Simulation summary

a Si dangling bond (backed by two N and one O) near the interface of Si2N2O on Si(001), 3.4 Å into the amorphous Si2N2O from interface 2, total charge 0, reaction: Si• + HF → Si-F + H by LC-ωPBE (remark: one path at one site in one model; the released atom ends up bonded, not free; an end point may not be fully relaxed; not checked against measurements) → E_FS relative to neutral DB + HF(g) -0.78 eV